Computed values

Bi3TaO7 (space group P-1) was studied in r²SCAN+rVV10, where its mean atomic volume equals 15.7 Å³/atom.
Na3Co2AlO6 (space group C2/m) was studied in r²SCAN+U (remark: without LO-TO splitting), where its ω_max(Γ) equals 630 1/cm.
Within r²SCAN0, Ca3V2O8 (space group Cmce) is found to have a calculated band-gap energy of 6.47 eV. Experimentally, Ca3V2O8 (R3c) has an optical gap of 3.5 eV (fundamental absorption boundary, optical absorption).
Within DFT (r2SCAN), Li3AlH6 (space group R-3) is found to have a modulus of elasticity in shear of 26 GPa and a Young modulus of 63 GPa.